Calculated properties

With LDA, we obtain for a neutral H interstitial in Cr2O3 in R-3c (40-atom cell) a calculated widest gap in the density of states around E$_{F}$ of 0.887 eV and a calculated highest occupied to lowest unoccupied eigenvalue gap of 0.221 eV. Experiment gives undoped Cr2O3 (eskolaite, R-3c) a band gap of 3.5 eV.

With rev-vdW-DF2, we obtain for a 2D sheet of PtHfS$_{4}$ in C2/m (2L) an ionization potential of 6.31 eV.

With GGA-PBEsol, we obtain for TaMnRuAl in F-43m a highest spin magnetic moment among all atomic sites of 0.820 μB.

Calculations on Pb substituting for In in InScGaAlO6 in R3 (1 in 4) with GGA-PBEsol yield an energy of substitution of 2.44 eV.